Computed values

Q: What does rev-vdW-DF2 give for SiHMe3 adsorbed on bare TiN(111), ending in Ti (coverage 1.08 per nm², intact) (remark: at best metastable, as a reacted form is lower in r2SCAN+rVV10)?
A: The shortest bond from adsorbate H to surface Ti is 2.05 Å.